Calculated properties

LAK on r²SCAN geometries predicts that a Ga atom (bonded to 4 O; 3.57 Å from the defect) at interstitial H (charge -1; as H on metal; nearest metals Ga at 1.6 Å, In at 2.6 Å, Zn at 2.7 Å, In at 3.4 Å and Ga at 3.6 Å) in a-InGaZnO$_4$ (low density, 4.75 g/cc) (remark: such values missed their lab check; a learned potential made the glass; usually not the lowest form at this charge; the sign means little, as η is near 1) has a ⁷¹Ga quadrupolar coupling constant C_Q of -13.0 MHz. r²SCAN+rVV10 gives fully dehydroxylated, siloxane-bridged α-quartz SiO$_2$(0001) following uptake of 4.9 HBr/nm² on the clean surface (1.44 nm² cell) (remark: a rebuilt layer, which a real surface needn't reach) an average Bader charge on added Br atoms coordinated to 1 Si of -0.72 e and a d(Br-Si), mean for added Br bonded to 1 Si of 2.233 Å.